Simulation summary

When Nb2P [Pmma] is calculated with r2SCAN, the enthalpy of formation is -0.93 eV atom⁻¹. When Mg2Ag2Sn [P4/mbm] is calculated with r2SCAN, the enthalpy of formation is -0.10 eV atom⁻¹. We ran r2SCAN+U on CrSO4 [Cmcm] and found that its enthalpy of formation is -1.70 eV atom⁻¹. When Sr7Ca2 [P-62m] is calculated with r2SCAN, the enthalpy of formation is 0.02 eV atom⁻¹. We ran r2SCAN on ScZnIn [Imm2] and found that its enthalpy of formation is -0.44 eV atom⁻¹. We ran r2SCAN on lithium pyrophosphate [P-1] and found that its enthalpy of formation is -2.54 eV atom⁻¹. We ran r2SCAN on Sc4CoNi2Ir [R-3m] and found that its enthalpy of formation is -0.60 eV atom⁻¹. When Sc5Ge4 [C2/m] is calculated with r2SCAN, the enthalpy of formation is -0.84 eV atom⁻¹. We ran r2SCAN+rVV10 on HfCl3 [P63/mcm] and found that its enthalpy of formation is -2.02 eV atom⁻¹. Experimentally, HfCl3 (phase not stated) has a formation enthalpy of -778 kJ/mol. When Ba2AgSn6 [P-3m1] is calculated with r2SCAN, the enthalpy of formation is -0.43 eV atom⁻¹. We ran r2SCAN on ZrTiSn [P-62m] and found that its enthalpy of formation is -0.50 eV atom⁻¹. When C14H10F4I2N6 [P21/c] is calculated with r2SCAN+rVV10, the enthalpy of formation is -0.20 eV atom⁻¹.